Formula, Space group, System, lab value, Method, Calculated smallest direct gap [eV]
zinc-blende GaN, F-43m, +1.5% uniaxial strain along [111], "unstrained GaN (zincblende, F-43m): band gap = 3.3 eV (0 K)", revPBE0, 3.604
SrHSBr, #186, -, -, HSE06, 5.182